Simulation summary

According to HSE06 on r2SCAN geometries, an O atom (bonded to 1 In, 1 Ga and 1 Zn; 3.49 Å from the defect) at interstitial H (charge +1; as a hydroxyl; nearest metals Ga at 2.4 Å, Ga at 2.6 Å, Zn at 2.7 Å, Zn at 2.9 Å and In at 3.2 Å) in amorphous InGaZnO4 of low density (4.75 g/cm³) (remark: such values missed their lab check; a learned potential made the glass) has a ¹⁷O quadrupole coupling C_Q (eQV_zz/h) of 4.35 MHz.
According to LAK on r2SCAN geometries, an O atom (neighbours Ga at 1.87 Å (which has 4 O), In at 2.20 Å (5 O), In at 2.26 Å (3 O), In at 2.43 Å (6 O); 3.08 Å from the defect) at an O vacancy (charge 0; the missing O was bonded to 2 In and 1 Zn; nearest metals In at 1.3 Å, In at 2.2 Å, Zn at 2.8 Å, Ga at 3.2 Å and In at 3.5 Å) in amorphous In-Ga-Zn-O (In:Ga:Zn = 3:1:1) (remark: such values missed their lab check; a learned potential made the glass; includes a lasting rearrangement of the glass) has a ¹⁷O quadrupole coupling C_Q (eQV_zz/h) of -2.16 MHz and an electric-field-gradient (EFG) asymmetry η of 0.77.
At the r²SCAN level, an O atom (neighbours Ga at 1.90 Å (which has 5 O), Ga at 1.97 Å (3 O), Ga at 2.17 Å (5 O); 3.02 Å from the defect) at interstitial H (charge -1; as H on metal; nearest metals Ga at 1.5 Å, Ga at 2.3 Å, Ga at 3.0 Å, Ga at 3.4 Å and Ga at 3.5 Å) in amorphous Ga2O3 (remark: such values missed their lab check; a learned potential made the glass; usually not the lowest form at this charge; includes a lasting rearrangement of the glass) shows a ¹⁷O quadrupole coupling C_Q (eQV_zz/h) of 3.82 MHz and an electric-field-gradient (EFG) asymmetry η of 0.55.
According to LAK on r2SCAN geometries, an O atom (bonded to 2 In and 1 Zn; 3.58 Å from the defect) at interstitial H (charge +1; as a hydroxyl; nearest metals Zn at 2.4 Å, In at 2.7 Å, In at 2.7 Å, In at 2.7 Å and Ga at 3.4 Å) in amorphous In-Ga-Zn-O (In:Ga:Zn = 3:1:2) (remark: such values missed their lab check; a learned potential made the glass) has a ¹⁷O quadrupole coupling C_Q (eQV_zz/h) of 2.87 MHz.
According to LAK on r2SCAN geometries, an O atom (bonded to 1 In and 2 Ga; to 3 Ga without the defect; 3.57 Å from the defect) at interstitial H (charge -1; as a hydroxyl; nearest metals Ga at 2.5 Å, In at 2.6 Å, Ga at 2.7 Å, In at 2.7 Å and In at 3.5 Å) in amorphous In-Ga-O with In:Ga = 1:2 (remark: such values missed their lab check; a learned potential made the glass; metals trap two of the electrons, and in HSE06 such forms are almost never as stable as charge +1; includes a lasting rearrangement of the glass) has a ¹⁷O quadrupole coupling C_Q (eQV_zz/h) of 4.68 MHz.
According to r²SCAN, an O atom (bonded to 4 In; 3.36 Å from the defect) at an O vacancy holding one H (charge +1; as H on metal; the missing O was bonded to 3 In and 1 Ga; nearest metals In at 2.2 Å, In at 2.2 Å, In at 2.3 Å, Ga at 2.4 Å and In at 3.1 Å) in amorphous In-Ga-Zn-O (In:Ga:Zn = 4:1:1) (remark: such values missed their lab check; a learned potential made the glass) has a ¹⁷O quadrupole coupling C_Q (eQV_zz/h) of 3.39 MHz and an electric-field-gradient (EFG) asymmetry η of 0.34.
At the HSE06 on r2SCAN geometries level, an O atom (bonded to 2 Ga and 1 Zn; 2.77 Å from the defect) at an O vacancy holding two H (charge +2; as one H on metal and a hydroxyl; the missing O was bonded to 1 Ga and 2 Zn; nearest metals Ga at 1.8 Å, Zn at 1.9 Å, Zn at 2.9 Å, Ga at 3.3 Å and Zn at 3.4 Å) in amorphous In-Ga-Zn-O (In:Ga:Zn = 1:1:4) (remark: such values missed their lab check; a learned potential made the glass) shows a ¹⁷O quadrupole coupling C_Q (eQV_zz/h) of 5.25 MHz.
According to r²SCAN, an O atom (bonded to 1 Ga and 3 Zn; 3.49 Å from the defect) at interstitial H (charge +1; as a hydroxyl; nearest metals Zn at 2.5 Å, In at 2.6 Å, In at 2.7 Å, In at 3.1 Å and Ga at 3.2 Å) in amorphous In-Ga-Zn-O (In:Ga:Zn = 5:1:6) (remark: such values missed their lab check; a learned potential made the glass) has a ¹⁷O quadrupole coupling C_Q (eQV_zz/h) of -2.26 MHz and an electric-field-gradient (EFG) asymmetry η of 0.81.
According to LAK on r2SCAN geometries, an O atom (bonded to 1 In and 3 Zn; 3.60 Å from the defect) at interstitial H (charge -1; as H on metal; nearest metals Zn at 1.6 Å, In at 2.1 Å, In at 2.3 Å, Zn at 2.6 Å and Zn at 3.1 Å) in amorphous In-Zn oxide (In:Zn = 1:1) (remark: such values missed their lab check; a learned potential made the glass; usually not the lowest form at this charge; includes a lasting rearrangement of the glass) has a ¹⁷O quadrupole coupling C_Q (eQV_zz/h) of -2.34 MHz.
According to HSE06 on r2SCAN geometries, an O atom (bonded to 2 In, 1 Ga and 1 Zn; to 1 In, 1 Ga and 1 Zn without the defect; 4.00 Å from the defect) at interstitial H (charge -1; as a hydroxyl; nearest metals In at 2.6 Å, In at 2.7 Å, Zn at 2.8 Å, Ga at 2.8 Å and Zn at 3.2 Å) in amorphous In-Ga-Zn-O (In:Ga:Zn = 2:1:1) (remark: such values missed their lab check; a learned potential made the glass; it may ionize in a larger cell; metals trap two of the electrons, and in HSE06 such forms are almost never as stable as charge +1) has a ¹⁷O quadrupole coupling C_Q (eQV_zz/h) of -2.90 MHz.
At the LAK on r2SCAN geometries level, an O atom (bonded to 1 In and 2 Ga; 3.18 Å from the defect) at interstitial H (charge +1; as a hydroxyl; nearest metals Ga at 2.4 Å, In at 2.5 Å, Ga at 2.5 Å, In at 2.6 Å and In at 3.3 Å) in amorphous In-Ga-O with In:Ga = 3:1 (remark: such values missed their lab check; a learned potential made the glass) shows a ¹⁷O quadrupole coupling C_Q (eQV_zz/h) of 4.83 MHz.
At the r2SCAN with semicore states level, an O atom (bonded to 1 In and 3 Zn at 1.97 to 2.16 Å) in amorphous In-Zn oxide (In:Zn = 1:5) (defect-free, quenched sample 1) (remark: such values missed their lab check; a learned potential made the glass) shows a ¹⁷O quadrupole coupling C_Q (eQV_zz/h) of -2.68 MHz.
At the HSE06 on r2SCAN geometries level, an O atom (bonded to 2 In and 1 Ga at 1.83 to 2.12 Å) in amorphous In-Ga-O with In:Ga = 1:1 (quenched structure 1, no defects) (remark: such values missed their lab check; a learned potential made the glass) shows a ¹⁷O quadrupole coupling C_Q (eQV_zz/h) of 6.27 MHz.
At the LAK on r2SCAN geometries level, an O atom (neighbours Ga at 1.87 Å (which has 5 O), Ga at 1.92 Å (3 O), Zn at 1.93 Å (4 O); 3.07 Å from the defect) at an O vacancy (charge 0; the missing O was bonded to 3 Ga; nearest metals Ga at 1.6 Å, Ga at 1.7 Å, Ga at 2.4 Å, Ga at 2.8 Å and Zn at 3.1 Å) in amorphous Ga-Zn-O with Ga:Zn = 2:1 (remark: such values missed their lab check; a learned potential made the glass; includes a lasting rearrangement of the glass) shows a ¹⁷O quadrupole coupling C_Q (eQV_zz/h) of 4.68 MHz and an electric-field-gradient (EFG) asymmetry η of 0.57.
At the r²SCAN level, an O atom (bonded to 4 In; 3.72 Å from the defect) at interstitial H (charge -1; as a hydroxyl; nearest metals Zn at 2.5 Å, In at 2.7 Å, In at 2.8 Å, Ga at 2.9 Å and Zn at 2.9 Å) in amorphous In-Ga-Zn-O (In:Ga:Zn = 2:2:1) (remark: such values missed their lab check; a learned potential made the glass; it may ionize in a larger cell; metals trap two of the electrons, and in HSE06 such forms are almost never as stable as charge +1; includes a lasting rearrangement of the glass) shows a ¹⁷O quadrupole coupling C_Q (eQV_zz/h) of -1.70 MHz and an electric-field-gradient (EFG) asymmetry η of 0.54.
According to r²SCAN, an O atom (bonded to 2 In, 1 Ga and 1 Zn; to 1 In, 1 Ga and 1 Zn without the defect; 2.54 Å from the defect) at an O vacancy holding one H (charge -1; as H on metal; the missing O was bonded to 1 In and 2 Ga; nearest metals Ga at 1.5 Å, In at 1.6 Å, Ga at 2.3 Å, Ga at 3.3 Å and Zn at 3.6 Å) in amorphous In-Ga-Zn-O (In:Ga:Zn = 1:4:1) (remark: such values missed their lab check; a learned potential made the glass; metals trap two of the electrons, and in HSE06 such forms are almost never as stable as charge +1) has a ¹⁷O quadrupole coupling C_Q (eQV_zz/h) of -3.99 MHz and an electric-field-gradient (EFG) asymmetry η of 0.64.